{"compound": "amorphous InGaZnO4 generated with a cooling rate of 3 K/ps", "system": "H atom (neighbours Zn at 1.65 Å (which has 4 O), Zn at 1.82 Å (5 O); nearest O at 2.73 and 2.73 Å) at interstitial H (charge -1; as H on metal; nearest metals Zn at 1.6 Å, Zn at 1.8 Å, Ga at 3.0 Å, Zn at 3.4 Å and Zn at 3.4 Å)", "method": "DFT-r2SCAN", "remark": "such values missed their lab check, which had only other elements; a learned potential made the glass; usually not the lowest form at this charge; includes a lasting rearrangement of the glass", "²H quadrupole coupling C_Q (eQV_zz/h) [MHz]": 0.041, "η (EFG)": 0.73}